Simulation summary

Task: estimate the HSE06+D3 result for SbSe$_{2}$ [C2/m].
Answer: directionally averaged lattice thermal conductivity κ$_{L}$ of the isotopically pure crystal at room temperature from the HSE06 phonon BTE 1.36 W m⁻¹ K⁻¹